We ran r²SCAN shifted to the HSE06 gap on rhombohedral LaOF and found that its ordinary-ray index of refraction at a wavelength of 589 nm is 1.85 and its refractive index for 589 nm light polarised parallel to the c-axis is 1.82. We ran r²SCAN shifted to the HSE06 gap on ErYO₂Te [P2₁/m] and found that its refractive index along a* (λ = 589 nm) is 2.41, its index of refraction for b-polarized light (589 nm) is 2.47 and its refractive index for 589 nm light polarised parallel to the c-axis is 2.59. When ZnCo₂SbO₆ [P1] is calculated with r²SCAN+U shifted to the HSE06 gap, the real part of the refractive index at 589 nm with the electric field 61° off the b axis is 2.01, the n (λ = 589 nm, E at 21° to c) is 2.28 and the RI at 589 nm (vibration direction 26° from a) is 2.38. We ran r²SCAN+rVV10 shifted to the HSE06 gap on C₁₁H₁₀N₄ [P1̄] and found that its index of refraction at 589 nm approximately perpendicular to the bc-plane is 1.59, its real part of the refractive index at 589 nm with the electric field 42° off the b axis is 1.92 and its n (λ = 589 nm, E at 43° to c) is 2.19.